{"formula": "BrGdO", "sg": "P4/nmm, No. 129", "xc": "r2SCAN+rVV10", "magnetic moment [μB per atom]": 0.0}
{"formula": "ThTe3", "sg": "P21/m", "xc": "r2SCAN+rVV10", "magnetic moment [μB per atom]": 0.0}
{"formula": "LaN2Th", "sg": "P4/mmm, No. 123", "xc": "r²SCAN", "magnetic moment [μB per atom]": 0.0}
{"formula": "CsF6Pb2Rb", "sg": "Pmc2_1, No. 26", "xc": "r²SCAN", "magnetic moment [μB per atom]": 0.0}
{"formula": "CSn2Zr2", "sg": "P-3m1, No. 164", "xc": "r²SCAN", "magnetic moment [μB per atom]": 0.0}
{"formula": "KS2Tb", "sg": "R-3m, No. 166", "xc": "r²SCAN", "remark": "4f moments left out", "magnetic moment [μB per atom]": 0.0}
{"formula": "Al2O4Zn spinel", "sg": "Fd-3m, No. 227", "xc": "PBE0", "magnetic moment [μB per atom]": 0.0}
{"formula": "InPtTh", "sg": "P-62m, No. 189", "xc": "r²SCAN", "magnetic moment [μB per atom]": 0.0}